Simulation summary

Compound  Space group  Case  Theory  Mean binding energy E_b of the Na atoms [eV]  Average voltage for full Na extraction [V]  Volume change upon sodium uptake relative to the sodium-free structure [%]  E_hull of the fully Na-depleted phase (that phase excluded from the hull) [meV atom⁻¹]  Computed electronic band gap of the fully Na-deintercalated structure [eV]
NaPd2GaSe4  Pmmn  element: Na  HSE  2.87  2.87  10.2  175  0.00